Relaxed structures from a DFT study of atomic Co adsorbed on Al/Co-terminated CoAl(110) precovered with 6.6 Cl per nm²

They can include metastable forms and reference structures, such as a clean host or a free molecule. Learned potentials proposed many of the starting structures, and made any amorphous part.

A slab (Al32Cl6Co33, net moment 1.5 μB), relaxed in rev-vdW-DF2 with the first 32 atoms held:
71
Lattice="9.8332 0 0 -3.2777 9.2708 0 0 0 22.5" pbc="T T F"
Al 0 0 6
Co 2.458 0 6
Al 4.917 0 6
Co 7.375 0 6
Co -0.819 2.318 6
Al 1.639 2.318 6
Co 4.097 2.318 6
Al 6.555 2.318 6
Al -1.639 4.635 6
Co 0.819 4.635 6
Al 3.278 4.635 6
Co 5.736 4.635 6
Co -2.458 6.953 6
Al 0 6.953 6
Co 2.458 6.953 6
Al 4.917 6.953 6
Co 0.819 1.159 8.007
Al 3.278 1.159 8.007
Co 5.736 1.159 8.007
Al 8.194 1.159 8.007
Al 0 3.477 8.007
Co 2.458 3.477 8.007
Al 4.917 3.477 8.007
Co 7.375 3.477 8.007
Co -0.819 5.794 8.007
Al 1.639 5.794 8.007
Co 4.097 5.794 8.007
Al 6.555 5.794 8.007
Al -1.639 8.112 8.007
Co 0.819 8.112 8.007
Al 3.278 8.112 8.007
Co 5.736 8.112 8.007
Co 2.465 0.015 9.996
Co -0.817 2.328 10.017
Al 1.641 2.338 10.016
Co 4.111 2.321 9.993
Al 6.557 2.295 10.002
Co 0.795 4.648 10.041
Al 3.266 4.635 9.973
Co 5.721 4.617 10.001
Al 4.938 6.936 10.029
Co -2.45 6.952 10.014
Al -0.01 6.962 10.042
Co 2.456 6.952 10.002
Co 4.127 9.238 10.009
Al -3.261 9.267 10.049
Al 1.654 9.268 9.982
Al 8.187 4.634 10.05
Co 5.74 1.067 11.94
Co 7.394 3.337 11.942
Co 2.557 3.511 11.93
Co 4.066 5.684 11.916
Al 8.239 1.111 12.02
Co 0.914 1.201 11.978
Al 3.291 1.22 12.032
Al 6.507 5.708 11.995
Al 1.567 5.858 12.027
Al 3.378 8.016 12.021
Al -1.555 8.191 12.03
Co 0.877 8.214 11.951
Al 4.955 3.412 12.1
Al -0.023 3.486 12.121
Co -0.833 5.797 12.103
Co 5.775 8.083 12.092
Co 7.368 6.946 13.741
Cl 2.841 4.982 13.803
Cl 2.103 8.887 13.82
Cl 0.405 2.151 14.017
Cl 6.337 3.348 13.999
Cl -0.783 5.782 14.383
Cl 5.666 8.095 14.375

A slab (Al32Cl6Co33, net moment 0.6 μB), relaxed in rev-vdW-DF2 with the first 32 atoms held:
71
Lattice="9.8332 0 0 -3.2777 9.2708 0 0 0 22.5" pbc="T T F"
Al 0 0 6
Co 2.458 0 6
Al 4.917 0 6
Co 7.375 0 6
Co -0.819 2.318 6
Al 1.639 2.318 6
Co 4.097 2.318 6
Al 6.555 2.318 6
Al -1.639 4.635 6
Co 0.819 4.635 6
Al 3.278 4.635 6
Co 5.736 4.635 6
Co -2.458 6.953 6
Al 0 6.953 6
Co 2.458 6.953 6
Al 4.917 6.953 6
Co 0.819 1.159 8.007
Al 3.278 1.159 8.007
Co 5.736 1.159 8.007
Al 8.194 1.159 8.007
Al 0 3.477 8.007
Co 2.458 3.477 8.007
Al 4.917 3.477 8.007
Co 7.375 3.477 8.007
Co -0.819 5.794 8.007
Al 1.639 5.794 8.007
Co 4.097 5.794 8.007
Al 6.555 5.794 8.007
Al -1.639 8.112 8.007
Co 0.819 8.112 8.007
Al 3.278 8.112 8.007
Co 5.736 8.112 8.007
Al 4.907 0.016 10.048
Co 7.37 0.001 9.994
Co -0.786 2.299 10.01
Al 1.657 2.309 10.03
Co 4.107 2.344 10.012
Al 6.571 2.322 10.011
Al -1.624 4.617 9.972
Co 0.825 4.637 10.002
Co 5.734 4.63 10.017
Al 3.281 4.664 10.003
Al 4.894 6.942 10.012
Co 7.362 6.935 9.994
Al -0.016 6.962 10.029
Co 2.432 6.966 10.028
Co -0.823 9.27 10.008
Al 6.555 9.259 10.044
Co 2.549 3.549 11.926
Co 7.44 3.52 11.929
Co -0.897 5.722 11.924
Al 8.232 1.139 12.037
Al 3.318 1.24 12.006
Co 5.856 1.193 11.984
Al 0.103 3.418 12.011
Al 6.55 5.768 12.015
Al 1.532 5.851 12.024
Al -1.701 8.024 11.993
Co 5.593 8.079 11.965
Al 3.207 8.16 12.035
Co 0.833 1.127 12.09
Al 4.97 3.483 12.096
Co 4.065 5.804 12.059
Co 0.78 8.135 12.092
Co -0.843 9.256 13.729
Cl -1.13 4.34 13.809
Cl 2.616 4.847 13.844
Cl 5.557 6.782 13.88
Cl 5.468 2.213 14.017
Cl 0.752 1.155 14.375
Cl 0.826 8.068 14.377

A slab (Al32Cl6Co33, net moment 1.3 μB), relaxed in rev-vdW-DF2 with the first 32 atoms held:
71
Lattice="9.8332 0 0 -3.2777 9.2708 0 0 0 22.5" pbc="T T F"
Al 0 0 6
Co 2.458 0 6
Al 4.917 0 6
Co 7.375 0 6
Co -0.819 2.318 6
Al 1.639 2.318 6
Co 4.097 2.318 6
Al 6.555 2.318 6
Al -1.639 4.635 6
Co 0.819 4.635 6
Al 3.278 4.635 6
Co 5.736 4.635 6
Co -2.458 6.953 6
Al 0 6.953 6
Co 2.458 6.953 6
Al 4.917 6.953 6
Co 0.819 1.159 8.007
Al 3.278 1.159 8.007
Co 5.736 1.159 8.007
Al 8.194 1.159 8.007
Al 0 3.477 8.007
Co 2.458 3.477 8.007
Al 4.917 3.477 8.007
Co 7.375 3.477 8.007
Co -0.819 5.794 8.007
Al 1.639 5.794 8.007
Co 4.097 5.794 8.007
Al 6.555 5.794 8.007
Al -1.639 8.112 8.007
Co 0.819 8.112 8.007
Al 3.278 8.112 8.007
Co 5.736 8.112 8.007
Co 2.471 0.022 10.011
Co -0.819 2.318 10.002
Al 1.639 2.338 10.019
Co 4.097 2.318 10.015
Al 6.555 2.298 10.019
Al 3.264 4.637 9.974
Co 5.723 4.614 10.011
Co 0.796 4.662 10.013
Al 4.931 6.94 10.03
Co -2.458 6.953 10.009
Al -0.015 6.967 10.03
Co 2.458 6.953 9.992
Co 4.121 9.244 10.013
Al 1.652 9.27 9.974
Al 0.01 0.001 10.051
Al 8.185 4.634 10.051
Co 5.695 1.074 11.937
Co 2.499 3.562 11.937
Co 4.055 5.692 11.917
Co 0.861 8.214 11.917
Al 8.212 1.121 12.045
Co 0.789 1.284 11.987
Co 7.405 3.351 11.986
Al -0.018 3.514 12.045
Al 6.495 5.718 12.001
Al 1.556 5.881 12.021
Al 3.36 8.025 12.021
Al -1.579 8.188 12.001
Al 3.254 1.221 12.101
Al 4.94 3.414 12.101
Co -0.846 5.815 12.092
Co 5.762 8.091 12.092
Co -2.459 6.953 13.735
Cl 2.837 4.994 13.811
Cl 2.079 8.913 13.811
Cl 1.884 1.191 14.015
Cl 6.311 3.445 14.015
Cl -0.762 5.797 14.372
Cl 5.678 8.11 14.372

A slab (Al32Cl6Co33, net moment 1.5 μB), relaxed in rev-vdW-DF2 with the first 32 atoms held:
71
Lattice="9.8332 0 0 -3.2777 9.2708 0 0 0 22.5" pbc="T T F"
Al 0 0 6
Co 2.458 0 6
Al 4.917 0 6
Co 7.375 0 6
Co -0.819 2.318 6
Al 1.639 2.318 6
Co 4.097 2.318 6
Al 6.555 2.318 6
Al -1.639 4.635 6
Co 0.819 4.635 6
Al 3.278 4.635 6
Co 5.736 4.635 6
Co -2.458 6.953 6
Al 0 6.953 6
Co 2.458 6.953 6
Al 4.917 6.953 6
Co 0.819 1.159 8.007
Al 3.278 1.159 8.007
Co 5.736 1.159 8.007
Al 8.194 1.159 8.007
Al 0 3.477 8.007
Co 2.458 3.477 8.007
Al 4.917 3.477 8.007
Co 7.375 3.477 8.007
Co -0.819 5.794 8.007
Al 1.639 5.794 8.007
Co 4.097 5.794 8.007
Al 6.555 5.794 8.007
Al -1.639 8.112 8.007
Co 0.819 8.112 8.007
Al 3.278 8.112 8.007
Co 5.736 8.112 8.007
Co 7.366 0.013 10.011
Al 9.823 0.016 10.04
Co -0.809 2.334 9.981
Al 1.652 2.316 9.981
Co 4.114 2.304 10.046
Al 6.551 2.323 10.041
Co 0.817 4.645 10.003
Al 3.272 4.617 10.008
Co 5.726 4.63 10.004
Al 8.183 4.655 9.969
Al -0.021 6.945 10.014
Co 2.443 6.932 10.021
Al 4.893 6.97 10.035
Co 7.344 6.983 9.999
Co -0.809 9.269 10.007
Al 1.64 9.263 10.054
Co 0.834 1.274 11.94
Co 2.357 3.472 11.926
Co 7.352 3.628 11.91
Co -0.998 5.825 11.932
Co 3.983 5.773 11.936
Al 8.232 1.281 11.991
Al -0.017 3.522 12.011
Al 6.434 5.872 12.012
Co 0.67 8.078 11.971
Al 3.2 8.067 12.017
Al -1.711 8.16 12.05
Al 3.328 1.107 12.071
Co 5.748 1.187 12.105
Al 4.928 3.486 12.111
Al 1.585 5.766 12.138
Co 5.69 8.18 12.087
Co 7.397 0.044 13.74
Cl 2.062 2.05 13.821
Cl -1.29 4.347 13.814
Cl 4.538 4.864 13.992
Cl 1.093 7.098 14.012
Cl 5.751 1.25 14.384
Cl 5.825 8.171 14.38

A slab (Al32Cl6Co32), relaxed in rev-vdW-DF2 with the first 32 atoms held:
70
Lattice="9.8332 0 0 -3.2777 9.2708 0 0 0 22.5" pbc="T T F"
Al 0 0 6
Co 2.458 0 6
Al 4.917 0 6
Co 7.375 0 6
Co -0.819 2.318 6
Al 1.639 2.318 6
Co 4.097 2.318 6
Al 6.555 2.318 6
Al -1.639 4.635 6
Co 0.819 4.635 6
Al 3.278 4.635 6
Co 5.736 4.635 6
Co -2.458 6.953 6
Al 0 6.953 6
Co 2.458 6.953 6
Al 4.917 6.953 6
Co 0.819 1.159 8.007
Al 3.278 1.159 8.007
Co 5.736 1.159 8.007
Al 8.194 1.159 8.007
Al 0 3.477 8.007
Co 2.458 3.477 8.007
Al 4.917 3.477 8.007
Co 7.375 3.477 8.007
Co -0.819 5.794 8.007
Al 1.639 5.794 8.007
Co 4.097 5.794 8.007
Al 6.555 5.794 8.007
Al -1.639 8.112 8.007
Co 0.819 8.112 8.007
Al 3.278 8.112 8.007
Co 5.736 8.112 8.007
Al 0.007 0.007 10.028
Co 2.466 0.011 10.02
Co -0.819 2.318 10.037
Al 1.642 2.336 10.019
Co 4.097 2.318 10.004
Al 6.552 2.3 10.019
Co 0.807 4.643 10.028
Al 3.273 4.641 9.967
Co 5.729 4.625 10.02
Al 8.188 4.629 10.028
Al 4.931 6.945 10.013
Co -2.458 6.953 10.014
Al -0.015 6.961 10.013
Co 2.458 6.953 9.988
Al 1.644 9.266 9.967
Co 4.11 9.264 10.028
Co 5.668 1.063 11.923
Co 2.526 3.572 11.923
Co 4.081 5.719 11.906
Co 0.836 8.188 11.906
Co 0.796 1.241 11.95
Co 7.398 3.394 11.95
Co -0.905 5.822 11.977
Al 1.56 5.88 12.025
Al 3.357 8.027 12.025
Co 5.821 8.085 11.977
Al 3.24 1.224 12.091
Al 4.954 3.411 12.091
Al 6.508 5.778 12.094
Al -1.592 8.128 12.094
Al 8.179 1.139 12.157
Al 0.015 3.496 12.157
Cl 2.931 4.961 13.783
Cl 1.985 8.945 13.783
Cl 1.861 0.914 13.996
Cl 6.333 3.721 13.996
Cl -0.35 4.956 14.021
Cl 5.266 8.951 14.021
